Calculated properties

crystal; case; method; remark; thermochemical threshold energy at 0 K [eV]
F⁻ production by DEA to gas-phase TiOF2 with TiOF as the neutral fragment; -; r2SCAN-D4//ωB97X-D3(BJ); "not checked against measurements; an electronic state is unsure"; 3.19
the gas-phase dissociative ionization e⁻ + dmbd → CH3C(CH2)CCH2⁺ + CH3 + 2 e⁻; parent molecule: 2,3-dimethyl-1,3-butadiene; r2SCAN-D4//ωB97X-D3(BJ); -; 10.84
Sb–O bond scission on electron attachment to gas-phase SbO giving Sb⁻ and neutral O; -; r2SCAN-D4//ωB97X-D3(BJ); not checked against measurements; 3.17
gas-phase dissociative ionization e⁻ + Htfac → CH3C(O)CHC(CF2)OH + F⁺ + 2 e⁻; parent molecule: trifluoroacetylacetone (enol); PBE0-D3(BJ)//ωB97X-D3(BJ); -; 22.12